Calculated properties

| crystal | space group | method | remark | result | experiment |
|---|---|---|---|---|---|
| CuKTe | P63/mmc, #194 | r²SCAN | - | crystallographic density D_x 4.43 g/cm3; atomization energy per atom 3.04 eV atom⁻¹ | - |
| FeH3O3 | Pm, #6 | r²SCAN+rVV10 | - | V/N 7.7 Å3/atom | - |
| AsGaY2 | Pmmn, #59 | r²SCAN | - | crystallographic density D_x 5.48 g/cm3; energy relative to competing phases 7 meV/atom; atomization energy per atom 4.77 eV atom⁻¹; DOS at E_F 0.31 per eV per atom | - |
| LaAuIn | P-62m | the RPA on formation and cohesion (on PBEsol's orbitals) | from fcc In | RPA formation energy -0.77 eV atom⁻¹ | - |
| B6TiW2 | P63/mmc, #194 | PBE | - | crystallographic density D_x 10.19 g/cm3; energy relative to competing phases 125 meV/atom; atomization energy per atom 7.07 eV atom⁻¹; DOS at E_F 0.38 per eV per atom | - |
| NaCdO | P4/nmm | HSE06 | - | magnetic moment 0.00 μB per atom | - |
| Bi4GeTe7 | P-3m1, #164 | r²SCAN+rVV10 | - | crystallographic density D_x 7.44 g/cm3; energy relative to competing phases 3 meV/atom; atomization energy per atom 2.87 eV atom⁻¹ | density 7.638 g/cm³ (trigonal, calculated from lattice parameters) |
| BaGa2Se6Sn | P1, #1 | PBEsol | - | crystallographic density D_x 5.30 g/cm3 | BaGa2Se6Sn (trigonal, R3): density 5.253 g/cm³ (153 K, calculated from X-ray cell) |